First-principles data

According to PET-MAD-S 1.6 (machine-learned potential), Zn2SiO4-V in Imma (-3.6% biaxial strain in the (100) plane) has an energy relative to the unstrained cell of 26.06 meV/atom and a mean in-plane stress, positive in tension of -12.29 GPa.